DFT results

Compound	Space group	System	Functional	Result
Cr2GdKO6	P4/mmm	-	PET-OMat-S (machine-learned potential)	V/N 11 Å^3/atom
CNNbTa	P3m1	+1% isotropic strain within the (0001) plane	GGA-PBE	DOS within ~0.2 eV of E_F 0.432 states/eV per atom; average Fermi velocity 4.510 10⁵ m/s; strain energy 4.386 meV per atom; average in-plane stress (tensile positive) 6.480 GPa